crystal; symmetry; functional; enthalpy of formation [eV per atom]
rubidium samarium selenide RbSmSe2; R-3m; r2SCAN+rVV10; -2.04